DFT results

(001) germania surface in No. 141, d_slab = 13.7 Å
functional: PBE+D3(BJ)
work function: 6.6 eV
measured: GeO2 (rutile, P42/mnm): work function = 5.5 eV

iron, (110)-cut slab, around 14 angstroms thick, outermost iron swapped out for ruthenium
functional: PBEsol
work function: 5.3 eV

(100) Pb3STe2 surface in No. 139, d_slab = 6.7 Å
functional: r2SCANh
remark: doubtful
work function: 4.5 eV

(100) rutile iridium dioxide surface, d_slab = 9.1 Å
functional: PBE
work function: 6.4 eV